At the r2SCAN level, triclinic Li<sub>2</sub>La<sub>3</sub>AmSb<sub>2</sub>O<sub>12</sub> (space group P1) shows an electron effective mass of 17.00 m_e.
At the r2SCAN+U level, triclinic Na<sub>2</sub>Ni<sub>2</sub>O<sub>5</sub> (space group P1) shows an energy above hull of 67 meV/atom and a density of 4.21 g/cm³.
At the r2SCAN+rVV10 level, Li3Pb2USe6 (space group C2/m) shows a largest spin moment within a sphere of 1.36 μB.
According to HSE06, orthorhombic MnGa<sub>2</sub>Cl<sub>4</sub> (space group Pbam) has a sizes of the largest moments within atomic spheres (Mn) of 4.48 μB.